Calculated properties

| crystal | system | theory | remark | result |
|---|---|---|---|---|
| α-cristobalite SiO2(101) with 4.9 OCH3 per nm² | recoil ejection of H from the surface, kick along the outward normal to the H atom, which has 1 H-C bond to the surface and is outermost, 1.63 nm² cell at 0 K | r2SCAN meta-GGA | not checked against measurements | energy required to fully detach neutral H without re-optimisation of any atomic positions 4.65 eV |
| bare α-Al2O3(0001) | recoil ejection of O from the surface, kick 25° from the outward normal at a random open azimuth to the O atom, which has 3 O-Al bonds to the surface and lies 0.14 Å below the highest atom, 1.37 nm² cell at 0 K | r²SCAN+rVV10 on r²SCAN geometries | not checked against measurements | energy required to fully detach neutral O without re-optimisation of any atomic positions 9.49 eV |
| β-Si3N4(0001) with 6.0 Cl and 6.0 NH per nm² | recoil ejection of NH from the surface, center-of-mass impulse on NH along the outward normal, with its N atom 1.88 Å below the highest atom and 2 N-Si bonds to the substrate, cell area 1.50 nm², T = 0 K | r2SCAN meta-GGA | not checked against measurements | unrelaxed binding energy of NH (cost of removal as a neutral unit, all atoms fixed) 7.39 eV |
| Cl-terminated Si(100)-(2×1) (initially one Cl per dimer atom) with 5.1 Cl atoms per nm² replaced by F | recoil ejection of F from the surface, F knocked outward at 0° to the surface normal, starting 0.42 Å below the highest atom, 1 F-Si bond to the substrate, 1.18 nm² supercell at 0 K | PBEsol on r²SCAN geometries | the same calculation in r2SCAN missed its lab check on differences between elements' cohesive energies | energy required to fully detach neutral F without re-optimisation of any atomic positions 6.09 eV |
| hydroxylated monoclinic HfO2(001), with 7.6 bridging OH per nm² | recoil ejection of OH from the surface, kick along the outward normal to the group OH as a whole, which has 2 O-Hf bonds to the surface and whose O lies 0.51 Å below the highest atom, 1.06 nm² cell at 0 K | RPBE on r²SCAN geometries | not checked against measurements | unrelaxed binding energy of OH (cost of removal as a neutral unit, all atoms fixed) 5.45 eV |
| hydrogen-terminated Si0.5Ge0.5 (100)-(2×1) with singly capped dimer atoms, modified by adding 1.6 × 10¹⁴ cm⁻² of HCl | recoil ejection of SiH2 from the surface, kick along the outward normal to the group SiH2 as a whole, which has 1 Si-Si and 1 Si-Ge bonds to the surface and whose Si lies 1.87 Å below the highest atom, 1.22 nm² cell at 0 K | HSE06 on r²SCAN geometries | not checked against measurements | unrelaxed binding energy of SiH2 (cost of removal as a neutral unit, all atoms fixed) 4.88 eV |
| hydroxylated monoclinic ZrO2(-111), with 4.5 bridging OH per nm² | recoil ejection of OH from the surface, center-of-mass impulse on OH along the outward normal, with its O atom 0.39 Å below the highest atom and 2 O-Zr bonds to the substrate, cell area 1.33 nm², T = 0 K | r²SCAN+rVV10 on r²SCAN geometries | not checked against measurements | unrelaxed binding energy of OH (cost of removal as a neutral unit, all atoms fixed) 5.74 eV |
| initially clean Cu(111) with 4.6 Br atoms added per nm² | recoil ejection of Br from the surface, Br knocked outward at 0° to the surface normal, starting 0.01 Å below the highest atom, 3 Br-Cu bonds to the substrate, 0.66 nm² supercell at 0 K | r²SCAN+rVV10 on r²SCAN geometries | the same calculation in r2SCAN missed its lab check on differences between elements' cohesive energies | energy required to fully detach neutral Br without re-optimisation of any atomic positions 3.46 eV |
| bare In0.5Ga0.5As(110) | recoil ejection of As from the surface, kick along the outward normal to the As atom, which has 2 As-In and 1 As-Ga bonds to the surface and is outermost, 1.46 nm² cell at 0 K | r²SCAN+rVV10 on r²SCAN geometries | not checked against measurements | energy required to fully detach neutral As without re-optimisation of any atomic positions 5.38 eV |
| initially bare TiN(100), then modified (N replaced by 2 O: 1.4 per nm²) | recoil ejection of O from the surface, outermost O atom with 1 O-Ti bond to the surface, recoil along the outward surface normal, 0.71 nm² cell, 0 K | PBEsol on r²SCAN geometries | not checked against measurements | energy required to fully detach neutral O without re-optimisation of any atomic positions 8.03 eV |